| Formula | System | Method | Remark | Quadrupole coupling C_Q of ¹¹⁵In [MHz] |
|---|---|---|---|---|
| amorphous phase of InGaZnO₄ (270 K/ps quench) | In atom (bonded to 6 O; to 5 O without the defect; 2.63 Å from the defect) at interstitial H (charge +1; as a hydroxyl; nearest metals Zn at 2.4 Å, Zn at 2.5 Å, Zn at 2.6 Å, Ga at 2.6 Å and In at 2.6 Å) | HSE06 on r²SCAN geometries | such values missed their lab check, which had only other elements; a learned potential made the glass | -129 |